DFT results

With r2SCAN+rVV10//rev-vdW-DF2, we obtain for gaseous Hg2I4 in the saturated vapor over solid HgI2 (layered structure, space group I41/amd, 8 formula units per primitive cell) (remark: the same calculation in rev-vdW-DF2 missed its lab check on differences between like compounds; melting and decomposition are ignored) an amount fraction at the temperature at which the equilibrium vapour pressure is 1 Torr of 0.00012.